r2SCAN+rVV10 gives trigonal Rh₂HfP₂ in #164 a mean density of states in a window of roughly ±0.2 eV centred on E_F of 0.437 states/eV per atom. PBEsol predicts that Ni3N in P6322 (-0.5% uniaxial strain along [1-100]) has a mean density of states in a window of roughly ±0.2 eV centred on E_F of 0.597 states/eV per atom, an elastic strain energy of 0.149 meV atom⁻¹ and a uniaxial tensile stress (negative in compression) of -1.018 GPa. r2SCAN predicts that tetragonal IrAlCo₄Ti₂ in #123 has a mean density of states in a window of roughly ±0.2 eV centred on E_F of 0.560 states/eV per atom. LDA predicts that tetragonal In₃CdCo₄ in #123 (keeping the Co₄ZnIn₃ lattice) has a mean density of states in a window of roughly ±0.2 eV centred on E_F of 0.597 states/eV per atom. OFR2 gives tetragonal Ni₃Ta₂ in #129 (ε_biax = -1% in the (001) plane) a mean density of states in a window of roughly ±0.2 eV centred on E_F of 0.474 states/eV per atom. r2SCAN predicts that tetragonal CuCaAsF in #129 (under uniaxial strain of -1% in the [100] direction) has a mean density of states in a window of roughly ±0.2 eV centred on E_F of 0.336 states/eV per atom, an elastic strain energy of 0.333 meV atom⁻¹ and a uniaxial tensile stress (negative in compression) of -0.866 GPa. HSE06 predicts that cubic ScSrO₃ in #221 has a mean density of states in a window of roughly ±0.2 eV centred on E_F of 0.520 states/eV per atom. PBEsol gives orthorhombic PbNb₅ in #65 (ε_biax = +0.5% in the (010) plane) a mean density of states in a window of roughly ±0.2 eV centred on E_F of 0.844 states/eV per atom, an elastic strain energy of 0.734 meV atom⁻¹ and an average in-plane stress (σ_xx + σ_yy)/2 (tensile > 0) of 1.194 GPa. PBEsol predicts that tetragonal Mo₄Ru₃ in #139 (keeping the W₃Mo₄ lattice) has a mean density of states in a window of roughly ±0.2 eV centred on E_F of 1.270 states/eV per atom, a VRH shear modulus G of 45.73 GPa, an isotropic Young's modulus in the Voigt–Reuss–Hill (VRH) scheme of 127.8 GPa, a C11 of 259.6 GPa, a C12 of 232.6 GPa and a C13 of 174.6 GPa. PBEsol predicts that Cr7Ge in Pm-3 (+2% biaxial strain in the (111) plane) has a mean density of states in a window of roughly ±0.2 eV centred on E_F of 0.943 states/eV per atom, an elastic strain energy of 10.21 meV atom⁻¹ and an average in-plane stress (σ_xx + σ_yy)/2 (tensile > 0) of 7.035 GPa. LDA gives SrBaNb2O6 in P4/mmm a mean density of states in a window of roughly ±0.2 eV centred on E_F of 0.258 states/eV per atom. optB88-vdW gives In5Sn3 in P4/mmm (remark: doubtful) a mean density of states in a window of roughly ±0.2 eV centred on E_F of 0.478 states/eV per atom.